DFT results

Ti5Si3 (space group P63/mcm), dissolved Ge, rich limits set by the pure elements or spontaneous vacancies, ignoring other compounds by RPBE on r²SCAN geometries (remark: not checked against measurements) -> activation energy for interstitial diffusion at equilibrium under Ti-rich conditions, referenced to the most stable site 4.10 eV, activation energy for interstitial diffusion at equilibrium under Si-rich conditions, referenced to the most stable site 2.41 eV
As dangling bond (backed by two Ga and one As) with O in place of the As near the interface of Al2O3 on As-terminated GaAs(001), 1.2 Å from interface 2 on the GaAs side, bottom As-terminated GaAs(001) surface in contact with Al2O3 by r²SCAN (remark: one site in one model; the defect moves or rebonds away from this site; a nearby site is lower; a lower state of another sort isn't counted; includes a wider rearrangement of the stack; the same calculation in HSE06 missed its lab check) -> Fermi level position above the GaAs VBM where the stable charge state changes between +1 and 0 0.10 eV
heavily I-doped In2O3 (Ia-3) with 2.08% substitution on the O sublattice (9.5×10²⁰ cm⁻³), periodic charge-neutral doping, pristine r2SCAN lattice constants, SOC not included by LAK on r²SCAN geometries (remark: not checked against measurements) -> number of conduction-band electrons per donor 1
Ge(100)-(2×1) with 0.5 ML OH and 0.5 ML H (one of each on every dimer, OH all on one side of the row), band of the O-H stretch of OH bonded to Ge (one mode per cell) at the reacting site after the step O-H* + HfCl4 → O-HfCl3* + HCl, cell area 1.3 nm² by rev-vdW-DF2 (remark: the product may have lower forms) -> harmonic wavenumber 3639 cm⁻¹
single W adatom on Mo(110) with Cr in a quarter of its top layer by RPBE (remark: the same calculation in r2SCAN+rVV10 missed its lab check on metal adatoms; the added element's arrangement is assumed) -> E_ads (vs. isolated atom, negative = bound) -6.336 eV
the reaction HCOOH* → HCO* + OH* on Ir(111) precovered with 2.5 Me-amd per nm², 1.61 nm² cell, Me-amd: N,N'-dimethylacetamidinate by harmonic transition-state theory on optB88-vdW//rev-vdW-DF2 (remark: the same calculation in rev-vdW-DF2 missed its lab check on clean surfaces' barriers; any barrier to entering the layer is left out) -> decadic logarithm of the reactive sticking coefficient at 300 °C in the absence of blocking by the layer -0.8
Nb on Hf's site near the interface of amorphous HfO2 on amorphous SiO2, 0.2 Å into the amorphous HfO2 from interface 2, at a site bonded to 7 O by HSE (remark: one site in one model; the glass itself may hold the carrier; includes a wider rearrangement of the stack; not converged with the cell's size; this method missed its lab check) -> ε(-3/-4) − E_VBM, a-HfO2 5.48 eV, E_c − E(-3/-4), amorphous HfO2 0.08 eV, ε(-3/-4) − E_VBM, a-SiO2 5.94 eV, E_c − E(-3/-4), amorphous SiO2 1.53 eV
ruthenium metal (Ru) (space group P6_3/mmc, no. 194), B-H interstitial pair, pair at 4.70 Å in a cell of 96 lattice sites, no bridging host atoms, 6 Ru in the first shell of B, 6 in that of H by PBEsol on rescaled r²SCAN geometries (remark: not checked against measurements) -> pair binding energy (positive when binding is favorable) -0.015 eV